First-principles data

## low-density a-InGaZnO4 model with ρ = 5.53 g·cm⁻³, In atom (bonded to 5 O at 2.05 to 2.16 Å), defect-free, quenched sample 6
HSE06 on r2SCAN geometries results
remark: such values missed their lab check, which had only other elements; a learned potential made the glass; the sign means little, as η is near 1
C_Q (e²qQ/h) of ¹¹⁵In: 128 MHz